At the r2SCAN-D4/SMD//B3LYP-D4 with 12 explicit outer waters level, the aqueous equilibrium [B(OH)3] + C2H4O2 ⇌ [B(C2H3O2)(OH)2] + H2O (ligand, in any protonation state: acetate) (remark: not checked against measurements, and ωB97M-V/SMD's mean absolute error on binding constants is 1.8 log units) shows a log Keq at 25 °C of -6.2.

At the PBE0-D3(BJ)/SMD//B3LYP-D4 with no outer waters level, the ligand substitution [TiO(H2O)5]²⁺ + C5H8O2 ⇄ [Ti(C5H7O2)(OH)(H2O)3]²⁺ + 2 H2O in aqueous medium (ligand, in any protonation state: acetylacetonate) (remark: not checked against measurements, and ωB97M-V/SMD's mean absolute error on binding constants is 8.1 log units) shows a log Keq at 25 °C of 5.6.

According to r2SCAN-D4/SMD//B3LYP-D4 with no outer waters and a literature proton hydration energy, the aqueous equilibrium [TaO(OH)3(H2O)2] + HSO3⁻ + H⁺ ⇌ [Ta(SO3)(OH)3(H2O)] + 2 H2O (ligand, in any protonation state: sulfite) (remark: not checked against measurements, and ωB97M-V/SMD's mean absolute error on binding constants is 8.1 log units) has a log Keq at 25 °C of 8.9.

At the PBE0-D3(BJ)/SMD//B3LYP-D4 with 12 explicit outer waters level, [Si(OH)4](aq) + C4H6O5(aq) = [Si(C4H4O5)(OH)2(H2O)](aq) + H2O (ligand, in any protonation state: L-malate) (remark: not checked against measurements, and ωB97M-V/SMD's mean absolute error on binding constants is 1.8 log units) shows a log Keq at 25 °C of -3.1.

According to PBE0-D3(BJ)/SMD//B3LYP-D4 with 12 explicit outer waters, the reaction [VO2(H2O)4]⁺ + C2H5NO2 ⇌ [VO(C2H5NO2)(OH)2(H2O)2]⁺ + H2O in aqueous solution (ligand, in any protonation state: glycinate) (remark: not checked against measurements, and ωB97M-V/SMD's mean absolute error on binding constants is 1.8 log units) has a log Keq at 25 °C of 0.2.

At the DLPNO-CCSD(T)/CBS//B3LYP-D4 plus ωB97M-V/SMD solvation with no outer waters and a literature proton hydration energy level, the aqueous equilibrium [PtCl2(OH)2(H2O)2] + Cl⁻ + H⁺ ⇌ [PtCl3(OH)(H2O)2] + H2O (remark: not checked against measurements, and ωB97M-V/SMD's mean absolute error on binding constants is 8.1 log units) shows a log Keq at 25 °C of 13.2.

According to PBE0-D3(BJ)/SMD//B3LYP-D4 with 12 explicit outer waters, the complexation reaction [Ge(OH)4] + C2H2O4 → [Ge(C2O4)(OH)2(H2O)2] in water (ligand, in any protonation state: oxalate) (remark: not checked against measurements, and ωB97M-V/SMD's mean absolute error on binding constants is 1.8 log units) has a log Keq at 25 °C of 2.6.

At the ωB97M-V/SMD//B3LYP-D4 with 12 explicit outer waters level, the aqueous-phase conversion of [Ti(OH)4(H2O)2] to [TiCl(OH)3(H2O)2] with uptake of Cl⁻ and H⁺ and release of H2O (remark: not checked against measurements, and ωB97M-V/SMD's mean absolute error on binding constants is 1.8 log units) shows a log Keq at 25 °C of 2.2 and a standard free energy of reaction (ΔG°_r, 25 °C) of -12.3 kJ mol⁻¹.

At the r2SCAN-D4/SMD//B3LYP-D4 with 12 explicit outer waters level, [Ge(OH)4](aq) + C2H4O3(aq) = [Ge(C2H2O3)(OH)2(H2O)](aq) + H2O (ligand, in any protonation state: glycolate) (remark: not checked against measurements, and ωB97M-V/SMD's mean absolute error on binding constants is 1.8 log units) shows a log Keq at 25 °C of 4.1.

According to r2SCAN-D4/SMD//B3LYP-D4 with no outer waters and a literature proton hydration energy, the aqueous-phase conversion of [AsCl2(OH)] to [AsCl3] with uptake of Cl⁻ and H⁺ and release of H2O (remark: not checked against measurements, and ωB97M-V/SMD's mean absolute error on binding constants is 8.1 log units) has a log Keq at 25 °C of 1.9.

According to LC-ωPBE-D3(BJ)/SMD//B3LYP-D4 with no outer waters, the aqueous equilibrium [NbO(O2)(OH)2(H2O)2]⁻ + H2O2 ⇌ [NbO(O2)2(H2O)2]⁻ + 2 H2O (ligand, in any protonation state: peroxide) (remark: not checked against measurements, and ωB97M-V/SMD's mean absolute error on binding constants is 8.1 log units) has a log Keq at 25 °C of 5.0.

At the LC-ωPBE-D3(BJ)/SMD//B3LYP-D4 with no outer waters level, the aqueous equilibrium [B(OH)4]⁻ + H3PO4 ⇌ [B(HPO4)(OH)2]⁻ + 2 H2O (ligand, in any protonation state: phosphate) (remark: not checked against measurements, and ωB97M-V/SMD's mean absolute error on binding constants is 8.1 log units) shows a log Keq at 25 °C of 12.2.

At the DLPNO-CCSD(T)/CBS//B3LYP-D4 plus ωB97M-V/SMD solvation with no outer waters and a literature proton hydration energy level, the aqueous equilibrium [TiO(H2O)5]²⁺ + HSO4⁻ + H⁺ ⇌ [Ti(SO4)(H2O)5]²⁺ + H2O (ligand, in any protonation state: sulfate) (remark: not checked against measurements, and ωB97M-V/SMD's mean absolute error on binding constants is 8.1 log units) shows a log Keq at 25 °C of -18.1.

According to DLPNO-CCSD(T)/CBS//B3LYP-D4 plus ωB97M-V/SMD solvation with no outer waters, the complexation reaction [ReO2(O2)(OH)(H2O)] + H2O2 → [ReO3(HO2)(H2O2)(H2O)] in water (ligand, in any protonation state: peroxide) (remark: not checked against measurements, and ωB97M-V/SMD's mean absolute error on binding constants is 8.1 log units) has a log Keq at 25 °C of -3.3.

At the DLPNO-CCSD(T)/CBS//B3LYP-D4 plus ωB97M-V/SMD solvation with no outer waters level, [CrO2(OH)2](aq) + H2O2(aq) = [CrO2(O2)(H2O)](aq) + H2O (ligand, in any protonation state: peroxide) (remark: not checked against measurements, and ωB97M-V/SMD's mean absolute error on binding constants is 8.1 log units; a large T1 diagnostic) shows a log Keq at 25 °C of 6.7.

According to ωB97M-V/C-PCM//B3LYP-D4 with no outer waters and a literature proton hydration energy, the aqueous-phase complexation reaction Ti(OH)4(H2O)2 + CH3O3S⁻ + H⁺ ⇌ Ti(CH3O3S)(OH)3(H2O)2 + H2O (ligand, in any protonation state: methanesulfonate) (remark: not checked against measurements, and ωB97M-V/SMD's mean absolute error on binding constants is 8.1 log units) has a log Keq at 25 °C of 6.9.

According to DLPNO-CCSD(T)/CBS//B3LYP-D4 plus ωB97M-V/SMD solvation with no outer waters, the reaction of [TaO(OH)3(H2O)2] with C2H5NO2 in water to give [Ta(C2H4NO2)(OH)4] and 2 H2O (ligand, in any protonation state: acetohydroxamate) (remark: not checked against measurements, and ωB97M-V/SMD's mean absolute error on binding constants is 8.1 log units) has a log Keq at 25 °C of 6.1.

At the r2SCAN-D4/SMD//B3LYP-D4 with no outer waters level, the aqueous equilibrium [B(OH)3] + C4H6O6 ⇌ [B(C4H4O6)(OH)] + 2 H2O (ligand, in any protonation state: L-tartrate) (remark: not checked against measurements, and ωB97M-V/SMD's mean absolute error on binding constants is 8.1 log units) shows a log Keq at 25 °C of -3.6.

At the ωB97M-V/SMD//B3LYP-D4 with no outer waters level, the reaction of [Ti(OH)4(H2O)2] with C4H6O4 in water to give [Ti(C4H5O4)(OH)3(H2O)] and 2 H2O (ligand, in any protonation state: succinate) (remark: not checked against measurements, and ωB97M-V/SMD's mean absolute error on binding constants is 8.1 log units) shows a log Keq at 25 °C of 5.8 and a standard free energy of reaction (ΔG°_r, 25 °C) of -33.3 kJ mol⁻¹.

According to r2SCAN-D4/SMD//B3LYP-D4 with no outer waters, the aqueous-phase conversion of [SiO(OH)3]⁻ to [Si(C6H4O2)(OH)3]⁻ by C6H6O2 with release of H2O (ligand, in any protonation state: catecholate) (remark: not checked against measurements, and ωB97M-V/SMD's mean absolute error on binding constants is 8.1 log units) has a log Keq at 25 °C of 6.2.

According to ωB97M-V/SMD//B3LYP-D4 with no outer waters, [Ta(O2)(OH)3(H2O)2](aq) + H2O2(aq) = [Ta(O2)2(OH)(H2O)3](aq) + H2O (ligand, in any protonation state: peroxide) (remark: not checked against measurements, and ωB97M-V/SMD's mean absolute error on binding constants is 8.1 log units) has a log Keq at 25 °C of -0.3 and a standard free energy of reaction (ΔG°_r, 25 °C) of 1.5 kJ mol⁻¹.

At the LC-ωPBE-D3(BJ)/SMD//B3LYP-D4 with no outer waters level, the reaction of [WO2(OH)2(H2O)2] with C9H7NO in water to give [WO2(C9H6NO)(OH)(H2O)] and 2 H2O (ligand, in any protonation state: 8-hydroxyquinolinate) (remark: not checked against measurements, and ωB97M-V/SMD's mean absolute error on binding constants is 8.1 log units) shows a log Keq at 25 °C of 8.8.

At the ωB97M-V/SMD//B3LYP-D4 with 12 explicit outer waters plus a DLPNO-CCSD(T) correction found without them level, the aqueous-phase conversion of [TeO(HO2)2(OH)3]⁻ to [TeO(HO2)3(OH)2]⁻ by H2O2 with release of H2O (ligand, in any protonation state: peroxide) (remark: not checked against measurements, and ωB97M-V/SMD's mean absolute error on binding constants is 1.8 log units) shows a log Keq at 25 °C of -4.8.

According to DLPNO-CCSD(T)/CBS//B3LYP-D4 plus ωB97M-V/SMD solvation with no outer waters and a literature proton hydration energy, the exchange equilibrium [PtCl5(OH)]^2- + Cl^- + H^+ <=> [PtCl6]^2- + H2O in aqueous medium (remark: not checked against measurements, and ωB97M-V/SMD's mean absolute error on binding constants is 8.1 log units) has a log Keq at 25 °C of 15.0.